Computed values

Q: What does r2SCAN+rVV10 give for an O atom (in C5H10O2; bonded to C, and to Si of the surface) of reacted tBuCOOH (turned into C6H13O2 (with CH3 from the slab, on Si)) on SiO2(101) (α-cristobalite, OSiMe3: 2.4 nm⁻², OH: 2.4 nm⁻²) (coverage 0.61 per nm²) (remark: one of several forms of this termination; other products may be lower)?
A: The bond length O-C is 1.41 Å, the bond length O-Si (to the surface) is 1.65 Å and the height above the adsorbate-free surface's top heavy atom is -0.5 Å.